compound	space group	case	functional	result
Ag9Sr3S8	Pc, monoclinic	-	r2SCAN meta-GGA	volume per atom 22 A^3/atom
LaTaO4	Pbca	(001) surface	r2SCAN meta-GGA	IP 5.4 eV
IrNi2Co3	Amm2, orthorhombic	-	r2SCAN meta-GGA	formation energy per atom 0.0 eV/atom
Sr2SnSiN4	I-4	-	r2SCAN meta-GGA	density 5.23 g/cm3; E_hull (compound itself excluded from the hull) 53 meV atom⁻¹; cohesive energy per atom 4.72 eV/atom